DFT results

## FeGa3O6 (space group Cm)
r2SCAN+U results
crystal density: 5.60 g cm⁻³
energy above the convex hull of competing phases: 11 meV per atom

## MnPt6Zn (space group Fm-3m)
r2SCAN results
crystal density: 18.03 g cm⁻³
E_coh per atom: 5.28 eV/atom
N(EF): 0.851 per eV per atom

## Li10Ge5IrO18 (space group P2/c)
r2SCAN results
crystal density: 4.93 g cm⁻³
energy above the convex hull of competing phases: 31 meV per atom
E_coh per atom: 4.68 eV/atom
N(EF): 0.05 per eV per atom

## EuIrGa3 (space group I4mm)
r2SCAN results
crystal density: 9.38 g cm⁻³
E_coh per atom: 4.19 eV/atom
N(EF): 0.60 per eV per atom

## CsBa2Cr2F11 (space group I4/mmm)
PBE results
crystal density: 4.17 g cm⁻³
E_coh per atom: 4.80 eV/atom

## NbWI2Cl4 (space group P-1)
r2SCAN+U+rVV10 results
crystal density: 4.71 g cm⁻³
energy above the convex hull of competing phases: 105 meV per atom

## Sc3Mn2Si3 (space group Cmcm)
r2SCAN results
crystal density: 4.04 g cm⁻³
energy above the convex hull of competing phases: 2 meV per atom
E_coh per atom: 4.79 eV/atom
N(EF): 0.61 per eV per atom

## Na3BP2 (space group C2/c)
r2SCAN+rVV10 results
crystal density: 1.76 g cm⁻³
energy above the convex hull of competing phases: 48 meV per atom
E_coh per atom: 3.23 eV/atom
observed: Na3BP2 (monoclinic, P21/c): density 1.696 g/cm³ (single crystal, X-ray density)

## Ca2VO4 (space group Cmce), spin-unpolarized
r2SCAN results
crystal density: 3.94 g cm⁻³
E_coh per atom: 5.92 eV/atom
N(EF): 0.691 per eV per atom

## Sr5Cu2F12 (space group C222)
r2SCAN+rVV10 results
crystal density: 4.57 g cm⁻³
energy above the convex hull of competing phases: 100 meV per atom
E_coh per atom: 5.09 eV/atom

## ordered Cd0.5Zn0.5O2H2 (space group P2_1)
r2SCAN+D4 results
crystal density: 4.58 g cm⁻³
energy above the convex hull of competing phases: 33 meV per atom

## Ti2N2BrF (space group P-1)
r2SCAN+rVV10 results
crystal density: 3.70 g cm⁻³
E_coh per atom: 5.70 eV/atom